Q: What does r2SCAN+rVV10 give for the NiAs-type NbS(10-10) surface [P6_3/mmc]?
A: The surface energy is 1.1 J/m².

Task: estimate the r2SCAN+rVV10 result for the Ca-Gd-Mg compound CaGdMg2 [Fm-3m].
Answer: bulk modulus 34 GPa

Q: What does r²SCAN give for CsTi2OSe2 [P4/mmm]?
A: The largest atomic moment is 0.68 μB, the magnetisation is 0.00 T, the size of the spin polarisation at Fermi level is 0.00 % and the lead of parallel spins over the best other order is -32 meV per magnetic atom.

Task: estimate the HSE06+D3 result for WN16S15F48 [Cm].
Answer: formation energy -0.9 eV per atom

Q: What does r2SCAN+rVV10 give for the lanthanum zinc telluride La5ZnTe4 [I4/m]?
A: The net magnetic moment is 0.0 μB per atom.

Task: estimate the r2SCAN+U+rVV10 result for the monoclinic Gd2MoO6(42-1) surface.
Answer: ionization potential 6.3 eV

Task: estimate the r²SCAN result for the lanthanum copper germanide LaCuGe2 [Cmcm].
Answer: bulk modulus 88 GPa

Q: What does r²SCAN give for ThTaC2 [Pnma] (remark: −2.44 eV on another face)?
A: The adsorption energy of CO by r2SCAN is -3.607 eV.

Q: What does r2SCAN+rVV10 give for ScGeTe4 [Cmc2_1]?
A: The formation energy is -0.6 eV per atom.

Task: estimate the HSE06 result for Sr8InAl11O24Se2 [P-4].
Answer: theoretical band gap 3.9 eV

Task: estimate the r²SCAN result for a (02-21) slab of hafnium zirconium nitride Hf2Zr6N [P-3m1].
Answer: surface energy 1.9 J/m²

Task: estimate the GGA-PBEsol result for the (10-1) surface of Ba2Pd9Sb3 [C2/c].
Answer: surface energy 0.8 J/m²

Q: What does r2SCANh give for MgZn15Ta8N24 [P1]?
A: The theoretical band gap is 3.5 eV.

Q: What does HSE06 give for Ba3Sr3Sb2N2 [P6_3/mmc]?
A: The theoretical least direct gap is 1.38 eV and the theoretical band gap with spin-orbit coupling is 1.28 eV.

Task: estimate the the study of a defect (r2SCAN, against HSE06's band edges) result for interstitial H in BaGe2O5 [Cmce].
Answer: defect's formation energy in mid-gap, under the growth that favours it -0.46 eV

Q: What does GGA-PBEsol give for Ti3InC2 MAX phase?
A: The density is 5.98 g/cm³, the energy above competing phases is -14 meV/atom and the states at Fermi level is 0.29 per eV per atom.

Q: What does r²SCAN give for B4 ZnO?
A: The net magnetic moment is 0.0 μB per atom.
In experiments on ZnO (P63mc), the saturation moment per atom is 0.0045 μB (298 K, defect-induced, 480 nm sputtered oxygen-tuned film; thicker films diamagnetic, SQUID magnetometry).

Q: What does r²SCAN give for a (111) slab of Pd-Zn compound PdZn3 [I4/mmm]?
A: The surface energy is 1.3 J/m².

Task: estimate the r²SCAN result for a (10-11) slab of Y-Ir-Ga compound YIr3Ga2 [P6/mmm] (remark: on the YIr2 side of (10−11), with the saddle 0.88 eV below the gas).
Answer: barrier to splitting gaseous H2O in r2SCAN 0.00 eV

Task: estimate the r²SCAN result for the lithium vanadium fluoride LiVF6 [C2/m].
Answer: density 2.82 g/cm³ and cohesive energy 4.48 eV/atom

Task: estimate the r²SCAN result for the silver bismuth chloride AgBiCl4 [C2/c].
Answer: formation energy -1.0 eV per atom

Task: estimate the r²SCAN result for a (110) slab of Fe-Ni compound Fe5Ni3 [Cmmm].
Answer: surface energy 2.5 J/m²

Task: estimate the r2SCAN+rVV10 result for the mercury indium selenide HgIn2Se3 [P3m1].
Answer: formation energy -0.4 eV per atom

Q: What does r²SCAN give for the praseodymium aluminum nitride Pr3AlN [Pm-3m]?
A: The volume is 26 Å³ per atom.